| formula | symmetry | case | functional | result |
|---|---|---|---|---|
| FeIr3 | Pm-3m | +2.25% uniaxial strain along [110] | DFT (r2SCAN) | DOS near E<sub>F</sub> (about ±0.4 eV) 0.915 states/eV per atom; largest local magnetic moment (spin contribution) 3.128 Bohr magnetons |
| monoclinic V<sub>2</sub>Nb<sub>2</sub>Ti<sub>3</sub> | #12 | - | hybrid DFT (HSE06) | calculated bandgap energy 0.00 eV |